(101) face of alpha-cristobalite SiO₂ carrying 4.9 hydroxyls per square nanometre as single silanols, O atom (in C3H8AlO2; bonded to H and Al) of the adsorbed product of the step O-AlMe(OiPr)* + H2O → O-Al(OH)(OiPr)* + CH4 (earlier: AlMe2(OiPr) monomer binds at O-H and loses Me as CH4), surface coverage 0.61 nm⁻² | PBEsol ΔSCF on r2SCAN+rVV10 geometries (remark: not checked against measurements; the product may have lower forms) | core-level O 1s binding-energy shift (relative to O bonded to 2 H in gaseous H2O) -2.60 eV
amorphous InGaZnO₄ with a low mass density of 5.24 g cm⁻³, O atom (of those within 4 Å) whose 1s level changes most at an O vacancy holding one H (charge -1; with two electrons trapped on metals) | r2SCAN ΔSCF (remark: not checked against measurements; a learned potential made the glass; without the cell's charged background, about 0.2 eV higher per unit of positive charge; some sites may ionize in a larger cell; some sites include a lasting rearrangement of the glass; most sites are probably less stable than at charge +1) | core-level O 1s binding-energy shift (relative to its element's mean in the defect-free film, mean over the 4 sites where it's bonded to 1 In, 1 Ga and 1 Zn) -0.35 eV
baddeleyite-type hafnium(IV) oxide, interstitial titanium atom (Tiᵢ), charge +2, atom: O with 1 Ti at 1.93 Å and 3 Hf at 2.16 to 2.25 Å, 1.9 Å from the defect | HSE06 ΔSCF on r2SCAN geometries (remark: such values missed their lab check; the ground state's spin is unsure) | core-level O 1s binding-energy shift (relative to the same site in the perfect crystal) 1.05 eV | core-level O 1s binding-energy shift (relative to the mean over O's sites in the perfect crystal) 0.79 eV
a-Ga₂O₃, O atom (neighbours Ga at 1.83 Å (which has 4 O), Ga at 1.92 Å (5 O), Ga at 1.93 Å (4 O)), quenched structure 2, no defects | r2SCAN ΔSCF (remark: not checked against measurements; a learned potential made the glass) | core-level O 1s binding-energy shift (relative to its element's mean in the defect-free film) 0.23 eV
bare Rh(111) slab, O atom (bonded to O, and to Rh of the surface) of intact adsorbed O2, surface coverage 1.01 nm⁻² | RPBE ΔSCF on r2SCAN+rVV10 geometries (remark: not checked against measurements) | core-level O 1s binding-energy shift (relative to O bonded to 2 H in gaseous H2O, after adding the adsorbate-free surface's work function) -4.40 eV
SiO₂ film on the Si(001) substrate in model 2, O atom (bonded to 2 Si at 1.62 to 1.67 Å with an angle of 119°; 1.4 Å from the defect's centre; 1.3 Å into the Si from the interface) at a regular Si-Si bond with added H and NH2 (charge 0; 0.4 Å into the Si from the interface) in a stack | r2SCAN ΔSCF on HSE06 geometries (remark: atoms' shifts narrowly missed their lab check; one small model of the interface) | core-level O 1s binding-energy shift (relative to the same atom without the defect) -0.20 eV
bixbyite In2O3 (Ia-3), C on O's site, charge +2, atom: O with 1 C at 1.28 Å and 2 In at 2.34 to 2.39 Å, 1.3 Å from the defect | HSE06 ΔSCF on r2SCAN geometries (remark: such values missed their lab check) | core-level O 1s binding-energy shift (relative to the perfect crystal) 3.48 eV
anatase titanium(IV) oxide (I4₁/amd, tetragonal), interstitial hydrogen atom adjacent to nitrogen incorporated on the oxygen sublattice (Hᵢ–N_{O}), charge 0, atom: O with 3 Ti at 1.89 to 2.01 Å, 3.0 Å from the defect | HSE06 ΔSCF on r2SCAN geometries (remark: such values missed their lab check) | core-level O 1s binding-energy shift (relative to the perfect crystal) 0.10 eV
monoclinic HfO₂(001) film on an amorphous SiO₂ substrate, O atom (bonded to 1 Si at 1.61 Å and 1 Hf at 1.98 Å with an angle of 124°; 3.6 Å from the defect's centre; 0.1 Å into the amorphous SiO2 from the interface) at an O vacancy (charge -2; 1.8 Å into the monoclinic HfO2 from the interface) in a stack | r2SCAN ΔSCF on HSE06 geometries (remark: atoms' shifts narrowly missed their lab check; one small model of the interface) | core-level O 1s binding-energy shift (relative to the same atom without the defect) -1.41 eV
bare RuAl(110) surface, O atom (bonded to 2 H, and to Ru of the surface) of intact adsorbed H2O, surface coverage 1.00 nm⁻² | r2SCAN ΔSCF on r2SCAN+rVV10 geometries (remark: not checked against measurements) | core-level O 1s binding-energy shift (relative to O bonded to 2 H in gaseous H2O, after adding the adsorbate-free surface's work function) -1.58 eV | initial-state part of the O 1s shift (relative to O bonded to 2 H in gaseous H2O, after adding the adsorbate-free surface's work function) 2.15 eV | final-state (screening) part of the O 1s shift (relative to O bonded to 2 H in gaseous H2O, after adding the adsorbate-free surface's work function) -3.73 eV
bare Cu(111) slab, O atom (bonded to C, and to Cu of the surface) of intact adsorbed acetic acid, surface coverage 1.14 nm⁻² | r2SCAN ΔSCF on r2SCAN+rVV10 geometries (remark: not checked against measurements) | core-level O 1s binding-energy shift (relative to O bonded to C in gaseous AcOH, after adding the adsorbate-free surface's work function) -1.13 eV | initial-state part of the O 1s shift (relative to O bonded to C in gaseous AcOH, after adding the adsorbate-free surface's work function) 1.83 eV | final-state (screening) part of the O 1s shift (relative to O bonded to C in gaseous AcOH, after adding the adsorbate-free surface's work function) -2.96 eV
Al2O3 on GaN(0001), O atom (bonded to 2 Al at 1.80 to 1.81 Å and 1 Ga at 2.05 Å; 1.5 Å from the defect's centre; 0.8 Å into the amorphous Al2O3 from the interface at the Ga face (0001) of GaN) at an O vacancy (charge +2; 0.8 Å into the amorphous Al2O3 from the interface at the Ga face (0001) of GaN) in a stack | PBEsol ΔSCF on HSE06 geometries (remark: atoms' shifts narrowly missed their lab check; one small model of the interface; the glass has partly ordered; includes a wider rearrangement of the stack) | core-level O 1s binding-energy shift (relative to the mean line inside the amorphous Al2O3 without the defect) 0.66 eV | initial-state part of the O 1s shift (relative to the mean line inside the amorphous Al2O3 without the defect) 1.39 eV | final-state (screening) part of the O 1s shift (relative to the mean line inside the amorphous Al2O3 without the defect) -0.73 eV
amorphous 4:2:3 indium-gallium-zinc oxide, O atom (neighbours Ga at 1.85 Å (which has 4 O), Ga at 1.86 Å (4 O), In at 2.19 Å (6 O)), quenched structure 5, no defects | HSE06 ΔSCF on r2SCAN geometries (remark: not checked against measurements; a learned potential made the glass) | core-level O 1s binding-energy shift (relative to its element's mean in the defect-free film) 0.09 eV
amorphous Al₂O₃ capped with amorphous HfO₂, O atom (bonded to 1 Al at 1.83 Å and 3 Hf at 2.12 to 2.30 Å; 2.6 Å from the defect's centre; 0.6 Å into the amorphous HfO2 from the interface) at an O vacancy (charge -2; 0.5 Å into the amorphous Al2O3 from the interface) in a stack | HSE06 ΔSCF (remark: atoms' shifts narrowly missed their lab check; one small model of the interface) | core-level O 1s binding-energy shift (relative to the same atom without the defect) -0.21 eV
(111)-oriented bixbyite Y₂O₃ with a bare surface, O atom (in C2H3O2; bonded to C, and to Y of the surface) of reacted acetic acid (split into C2H3O2 (on Y) and H (on O)), surface coverage 0.52 nm⁻² | HSE06 ΔSCF on r2SCAN+rVV10 geometries (remark: not checked against measurements; other products may be lower) | core-level O 1s binding-energy shift (relative to O bonded to C in gaseous AcOH) -1.36 eV
amorphous HfO2 between TiN(001) electrodes with 5.2 more O per nm², O atom (bonded to 1 Ti at 1.87 Å and 2 Hf at 2.18 to 2.20 Å; 2.8 Å from the defect's centre; 2.1 Å into the amorphous HfO2 from the electrode's outer plane) at Cl on N's site (in the electrode's outer plane) in a stack | LAK ΔSCF on r2SCAN geometries (remark: atoms' shifts narrowly missed their lab check; one small model of the interface; the stack has a lower, rebuilt form; includes a wider rearrangement of the stack; atoms move off their sites) | core-level O 1s binding-energy shift (relative to the same atom without the defect) 0.54 eV
alpha-Al2O3 (R-3c), Ge on Al's site next to Si on Al's site, charge 0, atom: O with 1 Si at 1.82 Å, 2 Al at 1.84 to 1.89 Å and 1 Ge at 2.37 Å, 1.8 Å from the defect | HSE06 ΔSCF on r2SCAN geometries (remark: such values missed their lab check) | core-level O 1s binding-energy shift (relative to the perfect crystal) -0.21 eV
amorphous Al2O3 on amorphous InGaZn4O7, O atom (bonded to 3 Al at 1.82 to 1.96 Å; 4.5 Å from the defect's centre; 5.3 Å into the amorphous Al2O3 from the interface) at an O vacancy (charge 0; 5.1 Å into the amorphous Al2O3 from the interface) in a stack | HSE06 ΔSCF (remark: atoms' shifts narrowly missed their lab check; one small model of the interface; includes this model's interface dipole) | core-level O 1s binding-energy shift (relative to the mean line inside the amorphous InGaZn4O7 without the defect) 0.44 eV
SiO₂/4H-SiC structure with polar interfaces, O atom (bonded to 1 H at 1.03 Å and 2 Si at 1.74 to 1.82 Å; 2.8 Å from the defect's centre; 1.0 Å into the amorphous SiO2 from the interface at the Si face (0001) of 4H-SiC) at interstitial H (charge +1; 3.8 Å into the amorphous SiO2 from the interface at the Si face (0001) of 4H-SiC) in a stack | PBEsol ΔSCF on HSE06 geometries (remark: atoms' shifts narrowly missed their lab check; one small model of the interface; a bond of the stack has broken) | core-level O 1s binding-energy shift (relative to the mean line inside the amorphous SiO2 without the defect) 1.93 eV | initial-state part of the O 1s shift (relative to the mean line inside the amorphous SiO2 without the defect) 2.53 eV | final-state (screening) part of the O 1s shift (relative to the mean line inside the amorphous SiO2 without the defect) -0.60 eV